## aluminum nitride (space group P63mc, #186), ordered substitutional alloy with Ga occupying 1/2 of the Al sites, wurtzite, charge-neutral AlGaN2 supercell, space group P3m1, Ga occupying entire (0001) planes
r2SCAN results
remark: good to about 1 Å³
solute-induced change in volume ΔV per atom of gallium, referenced to the pure matrix: 2.1 Å³